Calculated properties

[r2SCAN] Eu2GeOsO8 [C2]: saturation magnetic polarisation J_s = 1.07 T, spin polarization at the Fermi level = 100 %
[r2SCAN+rVV10] C3H2O4 [P41212]: electron DOS effective mass = 15 m₀, electron effective density of states (Nc) at 300 K = 1.5e+21 per cm³, spacing of the two lowest CBs = 0.00 eV, effective mass of holes = 16 m₀, valence band DOS mass = 28 m₀, effective density of states for holes at T = 300 K = 3.8e+21 per cm³